Within r2SCAN+rVV10, Cs2U2PuTe6 (C2/m, monoclinic) is found to have a cesium electric field gradient (V_zz) of -7.76 ×10²¹ V/m², a quadrupole asymmetry parameter for cesium of 0.08, an absolute value of the nuclear quadrupole coupling constant of cesium of 0.643 MHz and a position of the highest-frequency peak in the cesium NQR spectrum of 0.138 MHz.
PbMgSi2O6 (C2/c, monoclinic) was studied in r2SCAN shifted to the HSE06 gap + spin-orbit coupling, where its refractive index extrapolated to infinite wavelength equals 1.86, its ε_inf equals 3.46, its RI at 589 nm equals 1.89, its double refraction at long wavelengths equals 0.066, its refractive-index anisotropy at 589 nm equals 0.073 and its Abbe number equals 36.
Nd2Co5B2 (Cmcm, orthorhombic) was studied in r²SCAN, where its volume equals 12.9 Å³ per atom.
CsSbCl6 (C2/c) was studied in HSE, where its computed E_gap equals 3.42 eV.
Cs2Zn3SiP4 (C222, orthorhombic) was studied in r²SCAN, where its formation enthalpy equals -0.49 eV per atom.
Within r²SCAN, Ca3MgRh8 (R3m, rhombohedral) is found to have a formation enthalpy of -0.39 eV per atom.
C15H16BrNO4 (P21, monoclinic) was studied in HSE, where its computed minimum vertical gap between the valence and conduction bands equals 4.93 eV and its computed fundamental gap including spin–orbit effects equals 4.86 eV.
BaSr5Po6 (C2/m, monoclinic) was studied in r2SCAN+rVV10, where its shortest Sr–Po bond length equals 3.37 angstrom and its shortest Ba–Po bond length equals 3.50 angstrom.
Within r2SCAN+U, Tl2PbNi2O6 (C2/m, monoclinic) is found to have a thallium electric field gradient (V_zz) of -14.0 ×10²¹ V/m², a quadrupole asymmetry parameter for thallium of 0.54, a lead electric field gradient (V_zz) of 16.7 ×10²¹ V/m², a quadrupole asymmetry parameter for lead of 0.45, a nickel electric field gradient (V_zz) of 2.59 ×10²¹ V/m² and a quadrupole asymmetry parameter for nickel of 0.13.
Dy3Tl5 (Cmcm, orthorhombic) was studied in r²SCAN, where its Dy 5d partial density of states at the Fermi level per eV per Dy atom equals 0.70, its Tl 6s partial density of states at the Fermi level per eV per Tl atom equals 0.035 and its Tl 6p partial density of states at the Fermi level per eV per Tl atom equals 0.28.
C11H19Cl2NO3RuS2 (P-1, triclinic) was studied in r2SCAN+rVV10, where its average Bader volume per N atom equals 11.8 Å3, its average Bader volume per H atom equals 6.1 Å3, its average Bader volume per Ru atom equals 13.5 Å3, its average Bader volume per C atom equals 10.4 Å3, its average Bader volume per O atom equals 16.8 Å3 and its average Bader volume per S atom equals 10.6 Å3.
Cd3GeSe2F6 (C2/m, monoclinic) was studied in r²SCAN, where its effective mass of electrons equals 0.33 m0.
Experiment gives ZnSnP2 (chalcopyrite, I-42d) a pressure slope of the gap of 75 meV/GPa (300 K, absorption) and a bulk modulus of 69.4 GPa (298 K). Within r²SCAN, zinc tin phosphide (P-4m2, tetragonal) is found to have a bandgap pressure coefficient α_P of 34.6 meV/GPa, a computed dE_g/d ln V of -2.58 eV, a computed direct band gap deformation potential ∂E_g,dir/∂ln V of -4.32 eV and a bulk modulus B of 74.6 GPa.
BaCaSi2 (Pmc21, orthorhombic) was studied in r²SCAN, where its absolute value of the nuclear quadrupole coupling constant of calcium equals 3.20 MHz and its position of the highest-frequency peak in the calcium NQR spectrum equals 0.685 MHz.
Within r²SCAN, InAl (P21/m, monoclinic) is found to have a nearest-neighbour Al–Al distance of 2.81 angstrom and a nearest-neighbour In–In distance of 3.03 angstrom.
Within r2SCAN+rVV10, CuC6H8O4·2H2O (P-1) is found to have an effective mass of electrons of 7.70 m0.
Mg2In (P-1) was studied in r²SCAN, where its average QTAIM charge of Mg equals 1.23 e and its average QTAIM charge of In equals -2.46 e.
Li5SbSe4 (Immm, orthorhombic) was studied in r²SCAN, where its formation enthalpy equals -1.09 eV per atom.
BaMnP2S8 (P-3, trigonal) was studied in r²SCAN, where its 15 component of the elastic stiffness tensor in Voigt notation equals -4.0 GPa.
Within r2SCAN shifted to the HSE06 gap, Zn2As2O7 (C2/c) is found to have a direct-transition absorption onset at α = 1 × 10⁴ cm⁻¹ of 4.87 eV, a computed absorption onset relative to the band gap of 0.71 eV, a direct-transition absorption onset at α = 10 × 10⁴ cm⁻¹ of 5.70 eV, a direct absorption coefficient at 589 nm of 0.00 per μm and a photovoltaic efficiency limit of a 0.5 μm film from direct optical transitions of 0.0 %.
Within r²SCAN, TbNiGa2 (Cmcm, orthorhombic) is found to have a real part of the relative permittivity at 633 nm of -6.3 and an absorptive part ε_2 of the complex permittivity for 633 nm light of 21.
Within r2SCAN+U, titanium monoxide (P1, triclinic) is found to have a 44 component of the elastic stiffness tensor in Voigt notation of 105 GPa, a 55 component of the elastic stiffness tensor in Voigt notation of 97.2 GPa, a 66 component of the elastic stiffness tensor in Voigt notation of 114 GPa, a 14 component of the elastic stiffness tensor in Voigt notation of 9.5 GPa, a 15 component of the elastic stiffness tensor in Voigt notation of 22.1 GPa and a 16 component of the elastic stiffness tensor in Voigt notation of 16.6 GPa.
VCrAlC (R3m, rhombohedral) was studied in r²SCAN, where its vanadium electric field gradient (V_zz) equals 1.07 ×10²¹ V/m², its quadrupole asymmetry parameter for vanadium equals 0.91, its absolute value of the nuclear quadrupole coupling constant of vanadium equals 1.34 MHz, its position of the highest-frequency peak in the vanadium NQR spectrum equals 0.262 MHz, its chromium electric field gradient (V_zz) equals -0.87 ×10²¹ V/m² and its quadrupole asymmetry parameter for chromium equals 0.86.
Ca3Ag4Zn2 (C2/m, monoclinic) was studied in r²SCAN, where its unscreened Drude ħω_p equals 4.83 eV, its smallest principal Drude plasma energy ħω_p equals 3.87 eV, its energy of the lowest-lying plasmon equals 9.10 eV, its Q_LSP (−ε′/ε″) at 633 nm equals 1.0, its opaque-surface solar absorptance α_sol equals 25 % and its light transmittance τ_v of a 10 nm layer equals 35 %.